Formula, Symmetry, Case, Functional, Result
ordered CaPb2Se1.5S1.5, Pmmm, -, PET-OMat-S (machine-learned potential), Debye temperature from elastic constants 225.5 K
Ru3IrCu2Al6, P4/mmm, "neutral Al-site vacancy (V_Al) (next to 6 Al, 4 Cu and 4 Ir), 48-atom cell", GGA-PBEsol, electronic density of states near the Fermi level (within about 0.4 eV) 0.477 states/eV per atom